## added chlorine atom in amorphous Ru37Ta37N26, mean over cells, without zero-point energy
PBEsol on rescaled r²SCAN geometries results
remark: not checked against measurements; a most stable site has a host atom moved to another place, and a lower one may have been missed; a site's energy may be too low, if the glass itself settled; a learned potential made the glass
solution energy at the most stable site (per atom, from Cl2 gas): -0.40 eV

## added nitrogen atom in amorphous Ru72B28, in one cell, at the most stable site, with nearby atoms Ru 1.98, Ru 1.99, Ru 2.02, Ru 2.03, Ru 2.05 Å away, without zero-point energy
r2SCAN results
remark: not checked against measurements; a most stable site has a host atom moved to another place, and a lower one may have been missed; a learned potential made the glass
solution energy at the most stable site (per atom, from N2 gas): 0.28 eV

## added bromine atom in amorphous Ru50Ta50, in one cell, at the most stable site, with nearby atoms Ru 2.43, Ru 2.49, Ta 2.50, Ru 2.63, Ta 2.65, Ta 2.72, Ta 3.20 Å away, without zero-point energy
PBEsol on rescaled r²SCAN geometries results
remark: not checked against measurements; a most stable site has a host atom moved to another place, and a lower one may have been missed; a learned potential made the glass
solution energy at the most stable site (per atom, from Br2 gas): 1.32 eV

## an extra Cl atom in amorphous Mo2C, mean over cells, without zero-point energy
RPBE on rescaled r²SCAN geometries results
remark: not checked against measurements; a site's energy may be too low, if the glass itself settled; a most stable site has a host atom moved to another place, and a lower one may have been missed; the glass itself settled at a site, which makes this unsure; a learned potential made the glass
solution energy at the most stable site (per atom, from Cl2 gas): 1.36 eV

## added carbon atom in amorphous Ru80P20, in one cell, at the most stable site, with nearby atoms Ru 1.94, Ru 1.98, Ru 2.05, Ru 2.10, Ru 2.15, Ru 2.37 Å away, without zero-point energy
r2SCAN results
remark: not checked against measurements; a learned potential made the glass
solution energy at the most stable site (per atom, from diamond): 0.70 eV

## an extra Cl atom in amorphous Ta50N32O18, in one cell, at the most stable site, with nearby atoms Ta 2.45, Ta 2.47, Ta 2.60, O 2.68, O 2.70, O 2.79, O 2.80 Å away, without zero-point energy
r2SCAN results
remark: not checked against measurements; a cell of the glass isn't fully settled; a most stable site has a host atom moved to another place, and a lower one may have been missed; a learned potential made the glass
solution energy at the most stable site (per atom, from Cl2 gas): -1.86 eV

## added nitrogen atom in amorphous Ti35Si22N43, in one cell, at the most stable site, with nearby atoms Si 1.75, Si 1.76, Si 1.77, Ti 2.26 Å away, without zero-point energy
r2SCAN results
remark: not checked against measurements; a most stable site has a host atom moved to another place, and a lower one may have been missed; a learned potential made the glass
solution energy at the most stable site (per atom, from N2 gas): -2.00 eV

## added nitrogen atom in amorphous Ta50C25N25, in one cell, at the most stable site, with nearby atoms Ta 2.00, Ta 2.11, Ta 2.24, Ta 2.35, Ta 2.37 Å away, without zero-point energy
PBEsol on rescaled r²SCAN geometries results
remark: not checked against measurements; a most stable site has a host atom moved to another place, and a lower one may have been missed; a learned potential made the glass
solution energy at the most stable site (per atom, from N2 gas): -1.85 eV

## added oxygen atom in amorphous Zr41Si11N48, in one cell, at the most stable site, with nearby atoms Si 1.71, Zr 2.16, Zr 2.17 Å away, without zero-point energy
PBEsol on rescaled r²SCAN geometries results
remark: not checked against measurements; the glass itself settled at a site, which makes this unsure; a site's energy may be too low, if the glass itself settled; a most stable site has a host atom moved to another place, and a lower one may have been missed; a learned potential made the glass
solution energy at the most stable site (per atom, from triplet O2 gas): -5.11 eV